Computed values

* crystalline ZrAlC2 on HfO2: DFT (r2SCAN) (remark: a learned potential made the glass; this method failed its lab check) effective work function (EWF) 3.429 eV